Computed values

We ran DFT-LDA on TiNbRu (I4mm, no. 107) (remark: doubtful: it includes the strain energy of another functional's geometry) and found that its ΔE_f is -0.40 eV/atom.